DFT results

Calculations on Cu (fcc) sigma-3 (111)[1-10] symmetric tilt grain boundary containing Rh (solute swapped for a Cu atom 2.1 Å from the plane of the boundary, one per 0.66 nm² of boundary area) with r2SCAN meta-GGA (remark: this method missed its lab check) yield an impurity segregation energy with respect to the substitutional position in bulk Cu (negative = attractive) of 0.04 eV.